First-principles data

[HSE06//r²SCAN+rVV10] (0001)-oriented α-quartz SiO2 with 2 Cl in place of each of 2.8 O atoms per nm² of its originally bare, siloxane-bridged surface, periodic surface cell, 1.44 nm² in area (remark: a rebuilt layer, which a real surface needn't reach): HOMO level of the slab's upper half relative to vacuum = -8.93 eV, conduction band edge of the slab's upper half on the absolute (vacuum) scale = -1.49 eV
[r²SCAN+rVV10] bare a-InGaZnO4, etch step (*F)2(*O)2(*OH)GaF → the surface without it + GaF3(g) (GaF3 leaving; once the site has reacted with 3 HF), periodic surface cell, 1.16 nm² in area (remark: not checked against measurements; one patch of a glass that a learned potential made; other bonds change too): ΔEr for forming the separated products = 3.58 eV
[harmonic transition-state theory on r²SCAN+rVV10//rev-vdW-DF2] Cp(ads) + O(ads) → cyclo[CCHCHCHCH](ads) + OH(ads) on the Ir(211) surface (remark: the same calculation in rev-vdW-DF2 missed its lab check on barriers): log10 of the forward rate constant in s⁻¹ at 200 °C, per site at unit coverages = -4.3, log10 of the forward rate constant in s⁻¹ at 300 °C, per site at unit coverages = -1.2, log10 of the forward rate constant in s⁻¹ at 400 °C, per site at unit coverages = 1.0, base-10 logarithm of the per-site reverse rate constant in s⁻¹ at 300 °C and unit coverages = 0.1
[rev-vdW-DF2] AlCl2I adsorbed on Al/Sc-terminated Al3Sc(111) (remark: this method missed its lab check; some starts fell apart, so it may be short-lived): adsorption energy E_ads (negative = bound) = -2.18 eV, formation energy (reference phases: Al(s), HCl(g), HI(g), H2(g)) = -5.08 eV
[transition-state theory on r²SCAN+rVV10] bare tungsten(110), reaction Mo(PhEt)2 → C16H19Mo* + H* (by C-H scission; Mo(PhEt)2 = bis(ethylbenzene)molybdenum) at a full inhibitor layer of butanethiol (bound by BuSH → C4H9* + S* + ½ H2; 2.7 per nm²), surface cell area 1.48 nm², p = 10 Pa (remark: not checked against measurements; an unconfirmed saddle; the inhibitors move aside, over an unknown barrier; with estimated vibrations): Arrhenius activation energy at 250 °C, relative to the adsorbed state = 1.20 eV, lg(A/s⁻¹) for the forward reaction of the adsorbed reactant, T = 250 °C = 11.6, log10 k_fwd (k_fwd in s⁻¹, adsorbed reactant) at 250 °C = 0.1, log10 of the reverse rate constant in s⁻¹ at 250 °C = 4.4
[harmonic transition-state theory on optB88-vdW//rev-vdW-DF2] dissociation of cyclo[C(CH)CCHCHCH]* into cyclo[C(CH)CCCHCH]* and H* on the Si-terminated IrSi(011) surface (axes b < a < c) (remark: the same calculation in rev-vdW-DF2 missed its lab check on barriers): log10 of the rate constant of the forward reaction in s⁻¹ at 200 °C = 1.9, log10 of the rate constant of the forward reaction in s⁻¹ at 300 °C = 3.8, log10 of the rate constant of the forward reaction in s⁻¹ at 400 °C = 5.2, base-10 logarithm of the per-site reverse rate constant in s⁻¹ at 300 °C and unit coverages = 4.5
[rev-vdW-DF2//r²SCAN+rVV10] hexafluoroacetylacetone (enol) adsorbed on hydroxylated monoclinic HfO2(-111), with 2.3 terminal OH and 2.3 bridging OH per nm², coverage 0.76 per nm², reacted: split into C5HO2F6 (on Hf) and H (on O), 1 O-H bond opened (remark: not checked against measurements; other products may be lower): reactive adsorption energy relative to the gas-phase molecule (negative = exothermic) = -1.87 eV
[rev-vdW-DF2] SiH3 on Ru(0001) in the presence of preadsorbed acac (1.9 ligands/nm²), 1.59 nm² cell, acac: acetylacetonate (remark: this method missed its lab check on clean surfaces; a bond is so stretched that an adsorbate may be little more than its pieces; the clean surface's cell may differ in width): ΔE_ads relative to the clean surface (positive = weaker adsorption) = 0.27 eV
[r²SCAN+rVV10] clean (001) surface of C54-type TiSi2, reaction MoO2Cl2 → MoO2Cl* + Cl* at a full inhibitor layer of butanethiol (bound by BuSH → C4H9S* + H*; 5.1 per nm²), less one molecule per cell,, 1.57 nm² of surface per supercell (remark: not checked against measurements; from a constrained structure, not a true saddle; the slab has a lower form): ΔE‡ relative to the separated reactants = -2.44 eV
[DD-r²SCAN] diamond cubic silicon in Fd-3m, #227, Zn–C defect pair (ZnSi–CSi), net magnetization 2 μB (q = 0), 1 μB (q = -1) (remark: the spin is unsure; such values missed their lab check): photoluminescence linewidth at 0 K for recombination of a conduction-band electron with the defect in charge state 0 = 0.15 eV, emission FWHM at 0 K for hole capture in charge state -1 = 0.11 eV
[r²SCAN (VASP)] silicon carbide (SiC) in P63mc, #186, germanium substituting for silicon at a (0001) quadruple Shockley-type stacking fault, (4,4) in Zhdanov notation,, polytype 4H, Zhdanov indices listed towards the silicon face, defect charge 0, with respect to its h site in the unfaulted crystal (remark: not checked against measurements): relative energy of the site in a hexagonally stacked layer 0.9 Å from the fault centre towards the anion-terminated face = -0.001 eV, E_site at d = 1.6 Å from the fault center (cation-face side, cubic layer) = 0.031 eV, segregation energy E_seg (negative if favorable) in locally cubic stacking, 3.5 Å from the fault center on the anion-face side = 0.021 eV, E_site at d = 4.1 Å from the fault center (cation-face side, cubic layer) = 0.018 eV, segregation energy E_seg (negative if favorable) in locally cubic stacking, 13.5 Å from the fault center on the anion-face side = 0.034 eV
[DFT (PBEsol)] antipolar o-ZrO2 (Pbca) doped with 12.5 cat.% Ta and with N on 6.25% of the anion sites, fully relaxed, single Zr28Ta4O60N4 SQS (remark: not checked against measurements): energy relative to the polar orthorhombic Pca2_1 phase = -5.9 meV per formula unit
[optB88-vdW//rev-vdW-DF2] the reaction CH3C(C)C* → CH3CC* + C* on Rh(111) (remark: not checked against measurements): surface reaction energy ΔE, each adsorbate in its own cell = 0.11 eV
[RPBE on rescaled r²SCAN geometries] molybdenum (Mo) in Im-3m, #229, freestanding 1.12 nm thick membrane with (110) surface orientation, made, slab of 5 atomic layers, ordered H adlayer (7.1 atoms/nm²) on the top surface (remark: not checked against measurements): hydrogen adsorption energy ΔE_ads per adatom (referenced to ½ H2, negative if favorable, without zero-point correction) = -0.60 eV
[PBEsol ΔSCF on r²SCAN+rVV10 geometries] amorphous Al2O3 with 7.2 OH groups/nm², surface Al atom (bonded to 4 O, and to C of the adsorbate; 1.5 Å below the adsorbate-free surface's top heavy atom) beside reacted AlMe3 (split into C2H6Al (on O) and CH3 (on Al)), surface coverage 0.90 nm⁻² (remark: its lab check passed, but had no case like this; one small patch, and a learned potential made the glass; the surface is metastable, as it has a lower form; other products may be lower): ΔEB(Al 2p3/2) relative to the substrate line = -0.23 eV
[HSE06-D3//r²SCAN+rVV10] MoO2Cl2 adsorbed on a bare GaAs(110) slab, not dissociated, surface concentration 0.74E14 cm-2 (remark: the same calculation in r2SCAN+rVV10 missed its lab check): adsorption energy (negative if bound) = -1.61 eV
[HSE06 hybrid DFT] defect complex V_O + 2 H near the heterointerface of a monoclinic HfO2(001) film on amorphous SiO2, located in the monoclinic-phase HfO2, 1.5 Å off interface #1 (remark: one site in one model; the passivant doesn't stay bonded at the defect; its depth differs with its charge; this method missed its lab check): isotropic 177Hf hyperfine parameter at the most spin-polarized atom in charge state +3 = 187.3 MHz